Calculated properties

| compound | space group | case | functional | result |
|---|---|---|---|---|
| KSeS | #122 | temperature: 300 | r2SCAN+rVV10 | r2SCAN-BTE phonon thermal conductivity at room temperature, maximised over all directions 0.45 W/mK; direction-averaged phonon thermal conductivity of the isotopically pure crystal at room temperature from the Boltzmann transport equation with r2SCAN 0.42 W/mK; four-phonon (4ph) share of scattering among the phonons responsible for heat transport at room temperature from the Peierls–Boltzmann equation in r2SCAN 20 %; Λ at κ_cum/κL = 0.5 (r2SCAN phonon BTE, 300 K) 8.7 nm |
| LiCu2NbS4 | P-42m | temperature: 300 | DFT-r2SCAN | r2SCAN-BTE phonon thermal conductivity at room temperature, maximised over all directions 6.22 W/mK; direction-averaged phonon thermal conductivity of the isotopically pure crystal at room temperature from the Boltzmann transport equation with r2SCAN 4.84 W/mK; four-phonon (4ph) share of scattering among the phonons responsible for heat transport at room temperature from the Peierls–Boltzmann equation in r2SCAN 11 %; Λ at κ_cum/κL = 0.5 (r2SCAN phonon BTE, 300 K) 43.8 nm |
| monoclinic wolframite NbScO4 | - | temperature: 300 | DFT-r2SCAN | r2SCAN-BTE phonon thermal conductivity at room temperature, maximised over all directions 10.90 W/mK; direction-averaged phonon thermal conductivity of the isotopically pure crystal at room temperature from the Boltzmann transport equation with r2SCAN 8.50 W/mK; four-phonon (4ph) share of scattering among the phonons responsible for heat transport at room temperature from the Peierls–Boltzmann equation in r2SCAN 4 %; Λ at κ_cum/κL = 0.5 (r2SCAN phonon BTE, 300 K) 23.9 nm; r2SCAN phonon thermal conductivity in the a direction at room temperature from Boltzmann transport theory 8.74 W/mK; κph(300 K) parallel to b from the Peierls–Boltzmann equation at the r²SCAN level 5.97 W/mK |
| WTeO6 | #148 | temperature: 300 | DFT-r2SCAN | r2SCAN-BTE phonon thermal conductivity at room temperature, maximised over all directions 34.14 W/mK; direction-averaged phonon thermal conductivity of the isotopically pure crystal at room temperature from the Boltzmann transport equation with r2SCAN 28.02 W/mK; four-phonon (4ph) share of scattering among the phonons responsible for heat transport at room temperature from the Peierls–Boltzmann equation in r2SCAN 3 %; Λ at κ_cum/κL = 0.5 (r2SCAN phonon BTE, 300 K) 43.8 nm |
| BaIn4P4 | P-3m1 | temperature: 300 | DFT-r2SCAN | r2SCAN-BTE phonon thermal conductivity at room temperature, maximised over all directions 10.97 W/mK; κ_lat along the lowest-conductivity axis (T = 300 K, r²SCAN) 7.80 W/mK; κph anisotropy (most conductive over least conductive direction) at room temperature in r2SCAN 1.4; direction-averaged phonon thermal conductivity of the isotopically pure crystal at room temperature from the Boltzmann transport equation with r2SCAN 9.96 W/mK; average frequency-normalised phonon broadening at room temperature at the r2SCAN level 1.1 %; four-phonon (4ph) share of scattering among the phonons responsible for heat transport at room temperature from the Peierls–Boltzmann equation in r2SCAN 10 % |
| NaLiZnS2 | P3m1 | temperature: 300 | DFT-r2SCAN | r2SCAN-BTE phonon thermal conductivity at room temperature, maximised over all directions 4.16 W/mK; κ_lat along the lowest-conductivity axis (T = 300 K, r²SCAN) 1.85 W/mK; κph anisotropy (most conductive over least conductive direction) at room temperature in r2SCAN 2.2; direction-averaged phonon thermal conductivity of the isotopically pure crystal at room temperature from the Boltzmann transport equation with r2SCAN 3.45 W/mK; average frequency-normalised phonon broadening at room temperature at the r2SCAN level 2.6 %; four-phonon (4ph) share of scattering among the phonons responsible for heat transport at room temperature from the Peierls–Boltzmann equation in r2SCAN 9 % |
| AlGaCu2S4 | #82 | temperature: 300 | DFT-r2SCAN | r2SCAN-BTE phonon thermal conductivity at room temperature, maximised over all directions 8.41 W/mK; direction-averaged phonon thermal conductivity of the isotopically pure crystal at room temperature from the Boltzmann transport equation with r2SCAN 8.31 W/mK; four-phonon (4ph) share of scattering among the phonons responsible for heat transport at room temperature from the Peierls–Boltzmann equation in r2SCAN 13 %; Λ at κ_cum/κL = 0.5 (r2SCAN phonon BTE, 300 K) 297.4 nm |
| KCuO2 | Cmcm | temperature: 300 | DFT-r2SCAN | r2SCAN-BTE phonon thermal conductivity at room temperature, maximised over all directions 13.51 W/mK; κ_lat along the lowest-conductivity axis (T = 300 K, r²SCAN) 1.93 W/mK; κph anisotropy (most conductive over least conductive direction) at room temperature in r2SCAN 7.0; direction-averaged phonon thermal conductivity of the isotopically pure crystal at room temperature from the Boltzmann transport equation with r2SCAN 6.35 W/mK; average frequency-normalised phonon broadening at room temperature at the r2SCAN level 2.6 %; relative coherence contribution to the lattice thermal conductivity at room temperature (BTE, r2SCAN) 4 % |
| PaLaN2Se | #38 | temperature: 300 | r2SCAN+rVV10 | r2SCAN-BTE phonon thermal conductivity at room temperature, maximised over all directions 16.06 W/mK; minimum over directions of the lattice thermal conductivity (LTC) at room temperature using r²SCAN with a dispersion correction 4.39 W/mK; κL,max/κL,min (r2SCAN+vdW, 300 K) 3.7; direction-averaged phonon thermal conductivity of the isotopically pure crystal at room temperature from the Boltzmann transport equation with r2SCAN 11.61 W/mK; mean phonon Γ/ω (r2SCAN+vdW, 300 K) 1.0 %; relative coherence contribution to the lattice thermal conductivity at room temperature (BTE, r2SCAN) 1 % |
| H-LaBO3 | P21/m | temperature: 300 | DFT-r2SCAN | r2SCAN-BTE phonon thermal conductivity at room temperature, maximised over all directions 3.15 W/mK; lowest directional κL at room temperature (r2SCAN, phonon BTE) 1.77 W/mK; ratio of largest to smallest principal lattice thermal conductivity at room temperature from the phonon Boltzmann equation at the r²SCAN level 1.78; direction-averaged phonon thermal conductivity of the isotopically pure crystal at room temperature from the Boltzmann transport equation with r2SCAN 2.51 W/mK; r2SCAN Boltzmann-equation mean phonon linewidth relative to frequency at room temperature 5.7 %; relative coherence contribution to the lattice thermal conductivity at room temperature (BTE, r2SCAN) 15 % |
| HgK4As2 | #166 | temperature: 300 | r2SCAN+rVV10 | r2SCAN-BTE phonon thermal conductivity at room temperature, maximised over all directions 1.16 W/mK; lowest directional κL at room temperature (r2SCAN, phonon BTE) 1.15 W/mK; ratio of largest to smallest principal lattice thermal conductivity at room temperature from the phonon Boltzmann equation at the r²SCAN level 1.01; direction-averaged phonon thermal conductivity of the isotopically pure crystal at room temperature from the Boltzmann transport equation with r2SCAN 1.16 W/mK; mean phonon Γ/ω (r2SCAN+vdW, 300 K) 3.6 %; relative coherence contribution to the lattice thermal conductivity at room temperature (dispersion-corrected r2SCAN) 9 % |
| ZrMg3N3F | #221 | temperature: 300 | DFT-r2SCAN | r2SCAN-BTE phonon thermal conductivity at room temperature, maximised over all directions 14.40 W/mK; lowest directional κL at room temperature (r2SCAN, phonon BTE) 14.40 W/mK; ratio of largest to smallest principal lattice thermal conductivity at room temperature from the phonon Boltzmann equation at the r²SCAN level 1.00; direction-averaged phonon thermal conductivity of the isotopically pure crystal at room temperature from the Boltzmann transport equation with r2SCAN 14.77 W/mK; average frequency-normalised phonon broadening at room temperature at the r2SCAN level 2.8 %; relative coherence contribution to the lattice thermal conductivity at room temperature (BTE, r2SCAN) 3 % |